Zr2SeS [Ama2, #40] / DFT (r2SCAN) (remark: doubtful: it includes the strain energy of another functional's geometry) / ΔE vs. Imma order: -7.804 meV/atom